First-principles data

MgAl5, slab cut parallel to the (010) plane, parent-cubic {110} orientation, with a thickness of about 7 Å by r²SCAN+SOC → work function 3.9 eV
niobium phosphide (NbP) (I4_1md), (110) surface, 10.5 Å thick by LDA (remark: doubtful: the k-mesh, or the interpolation on it, may be too coarse) → work function 4.1 eV